Calculated properties

formula  system  method  remark  result
H-covered GaN(0001)  neutral S atom on N's site, H on three top atoms in four, 1.05 nm² cell  r²SCAN+rVV10  the polar slab has an unscreened field; the reference has a trapped carrier, so it depends on that one's depth  mean length of the S atom's bonds to the host (in the second atomic layer) 2.31 Å; mean length of the S atom's bonds to the host (in the fourth atomic layer) 2.26 Å; mean length of the S atom's bonds to the host (in the sixth atomic layer) 2.25 Å
clean Si(111)-(2×2) with adatoms  neutral S atom on Si's site, 1.54 nm² supercell  r²SCAN+rVV10  includes a rearrangement of the surface; the dopant has lost some of that site's bonds  mean length of the S atom's bonds to the host (in an adatom's place) 2.52 Å
clean Ge(111)-(2×2) with adatoms  neutral S atom on Ge's site, 1.66 nm² supercell  r²SCAN+rVV10  -  mean length of the S atom's bonds to the host (in the top atomic layer (a threefold site)) 2.40 Å; mean length of the S atom's bonds to the host (in the third atomic layer) 2.48 Å; mean length of the S atom's bonds to the host (in the sixth atomic layer) 2.52 Å